Simulation summary

| crystal | space group | case | method | remark | result |
|---|---|---|---|---|---|
| OH-terminated amorphous SiO$_{2}$ (4.1 OH nm⁻²) | - | reaction O-[C5H13O2Si]* + HfI4 → O-HfI3* + [C5H13O2Si]I at a full inhibitor layer of trimethoxy(propyl)silane (bound by Si(nPr)(OMe)3 + H* → SiC5H13O2* + CH4O; 2.8 per nm²), 1.45 nm² cell | ωB97M-V//r2SCAN+rVV10 | not checked against measurements; one patch of a glass that a learned potential made; the separated products may be too high; the slab has a lower form | reaction energy including product desorption, relative to the separated reactants -0.13 eV |
| cubic rocksalt (B1) AlN with zinc and zirconium substituting 25% and 25% of the cations, respectively | - | stress-free, one quasi-random Al24Zn12Zr12N48 cell | DFT-LDA | the same calculation in HSE06 missed its lab check | calculated VBM–CBM gap (counting any defect levels) 1.23 eV |
| amorphous In-Ga-Zn-O (In:Ga:Zn = 1:3:6) | - | O atom (bonded to 2 Ga and 1 Zn; 3.08 Å from the defect) at an O vacancy holding two H (charge +2; as one H on metal and a hydroxyl; the missing O was bonded to 1 Ga and 3 Zn; nearest metals Ga at 1.8 Å, Zn at 2.1 Å, Zn at 2.3 Å, Zn at 2.8 Å and Zn at 3.3 Å) | LAK on r2SCAN geometries | such values missed their lab check; a learned potential made the glass; the structure isn't a minimum in HSE06 | oxygen-17 quadrupolar coupling C_Q 5.03 MHz |
| amorphous InGaZnO$_{4}$ quenched at 270 K/ps | - | O atom (bonded to 2 In and 2 Zn; 3.94 Å from the defect) at interstitial H (charge -1; as H on metal; nearest metals In at 1.9 Å, In at 1.9 Å, Zn at 2.9 Å, Ga at 3.1 Å and Zn at 3.7 Å) | r²SCAN | such values missed their lab check; a learned potential made the glass; usually not the lowest form at this charge | oxygen-17 quadrupolar coupling C_Q -2.57 MHz; quadrupole asymmetry parameter η 0.79 |
| gaseous SbH2Et⁺ | - | doublet, cation of: ethyldihydridoantimony | ωB97X-D3(BJ) | - | Sb–H distance (center to ligand) 1.677 Å; Sb–C distance (center to ligand) 2.133 Å; C–Sb–H angle 109 degrees; H–Sb–H valence angle 104 degrees |
| antipolar orthorhombic (Pbca) ZrO$_{2}$ with V on 12.5% of the cation sites and charge-compensating vacancies on 3.12% of the cation sites | - | stress-free, one quasi-random Zr27V4O64 cell | GGA-PBEsol | not checked against measurements | short lattice constant of the pseudocubic cell 4.972 Å; intermediate pseudocubic lattice constant 5.063 Å; maximum pseudocubic lattice parameter 5.220 Å |
| TiCl$_{2}$(NCO)⁻ + Cl dissociation channel of electron attachment to an isolated TiCl$_{3}$(NCO) molecule | - | - | B2GP-PLYP-D3(BJ)//ωB97X-D3(BJ) | not checked against measurements | reaction threshold energy from thermochemistry at 0 K 2.01 eV |
| gaseous SbH2(SiMe3) | - | name: dihydrido(trimethylsilyl)antimony | ωB97X-D3(BJ) | - | stockholder (Hirshfeld) charge on Sb 0.05 e; Hirshfeld charge per terminal H on the central Sb atom -0.06 e; Hirshfeld charge on the trimethylsilyl ligand 0.06 e |
| Σ21 (4-21)[11-2] symmetric tilt grain boundary in bcc Ta | - | - | r2SCAN + Landauer transport | this method missed its lab check | AR 0.707 fΩ m²; mean reflection coefficient for electrons 55.1 %; ballistic Landauer conductance per unit area 0.7796 ×10¹⁵ S/m² |
| one Co atom on free-standing pristine monolayer 1T-HfS2 | - | - | RPBE on r2SCAN+rVV10 geometries | not checked against measurements | energy barrier for passing through the monolayer from the landing site 2.31 eV |
| the gas-phase dissociative electron attachment e⁻ + MoOCl(OEt) → MoO(OEt) + Cl⁻ | - | - | B2GP-PLYP-D3(BJ)//ωB97X-D3(BJ) | not checked against measurements | reaction threshold energy from thermochemistry at 0 K 0.86 eV |
| P21/c HfO$_{2}$ with 3.12% of the cations replaced by Ni, charge-balanced by O vacancies at 1.56% site concentration | - | stress-free, one quasi-random Hf31NiO63 cell | HSE06 on r2SCAN+rVV10 geometries | not checked against measurements | calculated VBM–CBM gap (counting any defect levels) 4.64 eV |
| chlorine–bromine neutral-atom pair in isolation | - | lowest electronic state found, head-on collision, by centre-of-mass energy | scalar-relativistic r2SCAN | not checked against measurements | turning-point distance for a collision energy of 1 eV 1.706 Å; turning-point distance for a collision energy of 3 eV 1.634 Å; turning-point distance for a collision energy of 10 eV 1.483 Å; turning-point distance for a collision energy of 30 eV 1.286 Å; turning-point distance for a collision energy of 100 eV 1.026 Å; turning-point distance for a collision energy of 300 eV 0.762 Å |
| formation of Mo* and I* from MoI* on the Mo(110) surface with O preadsorbed at an areal density of 8.0 nm⁻² | - | 1.12 nm² cell | harmonic transition-state theory on rev-vdW-DF2 | this method missed its lab check on clean surfaces' barriers; the layer rearranges into a higher form than its reference, and a lower one may exist; the barrier may be too high, as the path starts above the reactants' lowest state | log10(k$_{1}$/s⁻¹), forward step, T = 200 °C 2.6; log10(k$_{1}$/s⁻¹), forward step, T = 300 °C 4.3; log10(k$_{1}$/s⁻¹), forward step, T = 400 °C 5.6; log10 of the backward rate constant in site⁻¹ s⁻¹ at 300 °C and unit coverages 7.3 |
| clean (110)-oriented GaP surface | - | reaction Mg(C5H5)2(g) → MgC5H5* + C5H5* (dissociative adsorption; MgC5H5 goes to the Ga atom and C5H5 to the P atom) at two top atoms that surface each other across a trough (bare Ga and bare P), 1.25 nm² cell | r2SCAN+rVV10 | this method missed its lab check on barriers; the saddle covers only part of the step | E$_{a}$ from the adsorbed state 1.01 eV; apparent barrier referenced to separated reactants -0.05 eV; reverse barrier (from the adsorbed state) 0.26 eV; overall barrier height, largest energy difference between any state and a later, higher one 1.01 eV |
| TaN | P$\bar{6}$2m, #189 | O interstitial, most stable site, O next to 4 Ta and 6 N | r²SCAN | - | shortest O-Ta interatomic distance 2.03 Å; shortest O-N interatomic distance 2.38 Å; O offset from the nearest ideal Ta position 1.96 Å |
| surface reaction SiIOCH(CH$_{2}$N(CH$_{3}$)$_{2}$)(CH$_{3}$)(ads) → SiOCH(CH$_{2}$N(CH$_{3}$)$_{2}$)(CH$_{3}$)(ads) + I(ads) on NiSi$_{2}$(111) with Si termination | - | - | harmonic transition-state theory on r2SCAN+rVV10//rev-vdW-DF2 | the same calculation in rev-vdW-DF2 missed its lab check on barriers; close to its periodic image, so may depend on the cell's size | log10(k$_{1}$/s⁻¹), forward step, T = 200 °C 12.2; log10(k$_{1}$/s⁻¹), forward step, T = 300 °C 12.3; log10(k$_{1}$/s⁻¹), forward step, T = 400 °C 12.3; log10 of the backward rate constant in site⁻¹ s⁻¹ at 300 °C and unit coverages 10.3 |
| the gas-phase dissociative ionization e⁻ + AlH2(NMe3) → AlH2⁺ + NMe3 + 2 e⁻ | - | - | CCSD(T)//ωB97X-D3(BJ) | not checked against measurements | reaction threshold energy from thermochemistry at 0 K 8.35 eV |
| vacant O site with 2 additional H near the a-SiO$_{2}$/a-InGaZnO$_{4}$ interface (model #2) | - | 0.5 Å into the amorphous InGaZnO4 from interface 1 | HSE | one site in one model | total spin magnetic moment (q = +2) 0.00 μ_B |
| SiHCl$_{3}$/anatase-TiO$_{2}$(101), clean surface | - | coverage 0.86 per nm², intact | r2SCAN+rVV10 | not checked against measurements; at best metastable, as a reacted form is lower in r2SCAN+rVV10 | electronic adsorption energy ΔE$_{ads}$, exothermic negative -0.72 eV |
| polar orthorhombic (Pca21) HfO2 with In on 12.5% of the cation sites and compensating vacancies on 3.12% of the O sites | - | stress-free, one quasi-random Hf28In4O62 cell | r²SCAN | - | mean static relative permittivity at constant strain 21.5; low-frequency dielectric constant along [100], the long axis, at constant strain 19.0; static dielectric constant along b at fixed strain 21.7; static dielectric constant along the polar c axis at fixed strain 23.8 |
| PH3 adsorbed on hydroxylated bixbyite Y2O3(111), with 3.1 bridging OH per nm² | - | coverage 0.52 per nm², intact | r2SCAN+rVV10 | - | net charge of the adsorbed species by Bader partitioning 0.00 e; vacuum-level change caused by the adsorbate -0.13 eV |
| Cu(111) without adsorbates | - | one impact of a neutral 5 eV F atom, incident along the normal, aimed at a point 0.1 Å from the highest Cu atom, on a line that passes 0.10 Å from Cu at the top and 1.36 Å from Cu 2.1 Å below the top, slab at 0 K, at the moment of the greatest force on the projectile | r2SCAN molecular dynamics | the total energy wasn't well conserved; one trajectory, not a mean | kinetic energy carried by the projectile 0.25 eV |
| an isolated pair of neutral S and Ni atoms | - | lowest electronic state found, head-on collision, by centre-of-mass energy | scalar-relativistic MP2 | not checked against measurements | turning-point distance for a collision energy of 1 eV 1.498 Å; turning-point distance for a collision energy of 3 eV 1.428 Å; turning-point distance for a collision energy of 10 eV 1.291 Å; turning-point distance for a collision energy of 30 eV 1.107 Å; turning-point distance for a collision energy of 100 eV 0.875 Å; turning-point distance for a collision energy of 1000 eV 0.4742 Å |
| Si0.5Ge0.5(100)-(2×1), with one H on each dimer atom, after replacing 4.9 H per nm² by F | - | reaction H(surface) + 1/2 F2(g) → F(surface) + 1/2 H2(g), 1.23 nm² cell | r2SCAN+rVV10 | this method missed its lab check on metals; a rebuilt layer, which a real surface needn't reach; one random arrangement of the alloy | average ΔE of reaction over the coverage range from zero to the present coverage -3.66 eV |
| first reaction intermediate formed when the HF$_{2}$⁻ ion cleaves the Ge-O bond of GeCl$_{3}$-OGeH$_{3}$ (a model cluster for GeO$_{2}$) in aqueous solution | - | 3 further explicit waters, etchant at 1 mol/L, associative path; at this point: adduct | ωB97M-V/SMD//B3LYP-D4 | - | Wiberg bond order between the central Ge and the leaving O 0.75; IAO-derived charge of the germanium center 1.30 e; leaving-oxygen IAO charge -0.90 e; Wiberg bond order (WBO) of the new germanium–fluorine bond 0.44 |
| clean W(110) single-crystal surface | - | ordered monolayer of the phosphonic acid C11H25O4P (R-PO(OH)2 → RPO3H* + ½ H2, R = 11-hydroxyundecyl), 3.54 molecules per nm², 1 per cell | BEEF-vdW on rev-vdW-DF2 geometries | not checked against measurements | monolayer formation energy per molecule from the uncoated substrate and the vapor (negative values favorable) -3.06 eV; work function of the bare surface 5.05 eV |
| a 4-layer stack of WSi2N4 in AbBcBbA BcCaCcB AbBcBbA BcCaCcB stacking | - | sites lettered from the bottom, anions in capitals | HSE06 on r2SCAN+rVV10 geometries | not checked against measurements | fraction of the CBM state localized on layer 1 from the bottom 0.00 %; fraction of the CBM state localized on layer 2 from the bottom 100 %; fraction of the CBM state localized on layer 3 from the bottom 0.00 %; fraction of the CBM state localized on layer 4 from the bottom 0.00 % |
| monoclinic HfO$_{2}$ | - | In–N defect pair (In$_{\mathrm{Hf}}$–N$_{\mathrm{O}}$), charge +1, at a 3-fold site of O, C1 symmetry | HSE06 at r2SCAN's lattice | - | N-O bond distance at the defect site 1.383 Å |
| splitting of a free GeFBr$_{3}$ molecule into neutral GeFBr$_{2}$ and Br fragments | - | - | ωB97M-V//ωB97X-D3(BJ) | not checked against measurements | bond cleavage energy at 0 K 3.07 eV |
| reaction MoOCl$_{4}$* + Si* → MoOCl$_{3}$* + SiCl* on Si-terminated Mo$_{3}$Si(110) | - | - | optB88-vdW//rev-vdW-DF2 | this method puts whole depositions too far uphill | reaction energy relative to isolated adsorbed species, without coadsorbate interactions -0.32 eV |
| CHC adlayer on the Sc/Si-terminated ScSi(010) surface (c < a < b) | - | 1.16 nm² cell | optB88-vdW//rev-vdW-DF2 | not checked against measurements; the surface itself rearranges; at best metastable in rev-vdW-DF2; lies above a mixture of thinner and denser layers in rev-vdW-DF2 | mean reaction energy per adsorbate for forming the adlayer from CH$_{4}$(g) and H$_{2}$(g), at 8.6 nm⁻² 3.45 eV |